First-principles data

trigonal Pt2Al3 (P-3m1, No. 164), (10-10)-oriented surface, thickness t = 14.6 Å
functional: DFT-PBEsol
E_surf: 2.11 J/m2